Computed values

We ran DFT-HSE06 on SrZnBiH [P3m1] and found that its calculated bandgap is 1.1 eV.
When Li5AgAs2 [P-6m2] is calculated with DFT-HSE06, the calculated bandgap is 0.1 eV.
We ran r2SCAN+U on LiGaVO4 [C2/c] and found that its calculated bandgap is 1.1 eV.
We ran DFT-HSE06 on Rb3NaBe2F8 [P-3m1] and found that its calculated bandgap is 8.9 eV.
We ran DFT-PBE on Ca2BN2Br [R-3m] and found that its calculated bandgap is 3.0 eV.
When CdZnF4 [I41/amd] is calculated with DFT-HSE06, the calculated bandgap is 5.4 eV.
We ran DFT-HSE06 on NaBe2B [Fm-3m] and found that its calculated bandgap is 0.0 eV.
We ran an optimally tuned hybrid with spin-orbit coupling on NaMgSb [P4/nmm] and found that its calculated bandgap is 1.6 eV.
We ran DFT-HSE06 on PbHgF8 [C2/m] and found that its calculated bandgap is 2.0 eV.
We ran r2SCAN+D4 on La(OH)3 [Imm2] and found that its calculated bandgap is 4.3 eV.
When NbMoF8 [Cmmm] is calculated with r2SCAN+U, the calculated bandgap is 1.1 eV.
We ran DFT-HSE06 on NaPt2Se3 [R-3m] and found that its calculated bandgap is 1.2 eV.